Calculated properties

With DFT-PBE, we obtain for Ba2HfO12Sc4Zr [Pm, No. 6] (remark: doubtful: it includes the strain energy of another functional's geometry) an energy of mixing from BaSc2HfO6 and BaSc2ZrO6 in the Pmc21 structure of 0.020 meV/atom.